Simulation summary

At the rev-vdW-DF2 level, the bond-breaking step RhCl(CO)2* → Rh(CO)2* + Cl* on boron-precovered rhodium (111), 23.8 B nm⁻² (1.01 nm² cell) (remark: this method missed its lab check on clean surfaces' barriers; the layer has a lower arrangement that the search missed; the barrier may be too high, as the path starts above the reactants' lowest state; the saddle has no imaginary mode on a rigid slab; the surface itself rearranges; the layer rearranges into a lower form than its reference) shows a transition-state energy relative to the gas-phase reactant of -3.68 eV and a ΔEa,app (covered − clean), with gas-phase reference states of -0.34 eV.
According to RPBE//rev-vdW-DF2, the reaction SiH3Cl* → SiH2Cl* + H* on Si-terminated CoSi2(111) precovered with 5.4 SiCl per nm² (1.12 nm² cell) (remark: any barrier to entering the layer is left out; DFT didn't follow the whole path) has a transition-state energy relative to the gas-phase reactant of 1.11 eV.
According to optB88-vdW//rev-vdW-DF2, Si2H6* → SiH3SiH2* + H* on Ru/Si-terminated RuSi(110) with the CsCl structure (remark: the same calculation in rev-vdW-DF2 missed its lab check; it probably has a faster way to split) has a transition-state energy relative to the gas-phase reactant of -2.01 eV.
According to RPBE//rev-vdW-DF2, *SiF4 → *SiF3 + *F over Ru(0001) (remark: DFT didn't follow the whole path) has a transition-state energy relative to the gas-phase reactant of 1.15 eV.
According to r2SCAN+rVV10//rev-vdW-DF2, the surface reaction AlH2(CH2CHCH2)_ads → AlH2_ads + CH2CHCH2_ads at the Al/Ir-terminated (110) surface of IrAl (remark: the same calculation in rev-vdW-DF2 missed its lab check; the barrier may be far too high, as the path may not begin at the reactant's lowest pose; an earlier saddle may be higher) has a transition-state energy relative to the gas-phase reactant of -2.73 eV.
At the rev-vdW-DF2 level, the bond-breaking step C2H4* → CH2CH* + H* on carbon-precovered iridium (111), 3.9 C nm⁻² (1.03 nm² cell) (remark: this method missed its lab check on clean surfaces' barriers; the search may have missed a lower arrangement of the layer; any barrier to entering the layer is left out) shows a transition-state energy relative to the gas-phase reactant of -0.70 eV.
According to RPBE//rev-vdW-DF2, CH3CH2CH3* dissociation to CH3CH2CH2* + H* over the hexagonal MoSi2(10-11) surface with Si termination has a transition-state energy relative to the gas-phase reactant of 1.92 eV.
At the rev-vdW-DF2 level, the reaction Mo((CH3)3CN)2(N(CH3)2)2* → Mo((CH3)3CN)2(CH3NCH2)(N(CH3)2)* + H* on Mo(110) precovered with 1.1 (CH3)3CN per nm² (1.75 nm² cell) (remark: this method missed its lab check on clean surfaces' barriers) shows a transition-state energy relative to the gas-phase reactant of -3.88 eV and a ΔEa,app (covered − clean), with gas-phase reference states of 0.39 eV.
According to RPBE//rev-vdW-DF2, the reaction Al(CH3CH(CH2)CH3)2(EtCp)* → Al(CH3CH(CH2)CH3)(EtCp)* + CH3CH(CH2)CH3* on Al/Ni-terminated NiAl(110) has a transition-state energy relative to the gas-phase reactant of 1.12 eV.
At the optB88-vdW//rev-vdW-DF2 level, the reaction Ni(acac)2* → Ni(CH3C(O)CHC(CH2)O)(acac)* + H* on Ni/Si-terminated NiSi(111) precovered with 2.6 H per nm² (1.54 nm² cell, acac: acetylacetonate) (remark: the same calculation in rev-vdW-DF2 missed its lab check on clean surfaces' barriers) shows a transition-state energy relative to the gas-phase reactant of -1.22 eV and a ΔEa,app (covered − clean), with gas-phase reference states of 0.79 eV.
According to RPBE//rev-vdW-DF2, the reaction SiBr3N(CH3)2* → N(CH3)2* + SiBr3* on Si-terminated C49-TiSi2(021) (axes a < c < b) (remark: only an estimate, as no saddle converged) has a transition-state energy relative to the gas-phase reactant of 1.92 eV.
According to optB88-vdW//rev-vdW-DF2, AlH(CH3)2* → Al(CH3)2* + H* on Al-precovered Al/Sc-terminated Al3Sc(111) (16.4 Al/nm²) (1.16 nm² cell) (remark: the same calculation in rev-vdW-DF2 missed its lab check on clean surfaces' barriers; the barrier may be too high, as the path starts above the reactants' lowest state; counts from the reactant's rearranged layer) has a transition-state energy relative to the gas-phase reactant of -1.14 eV.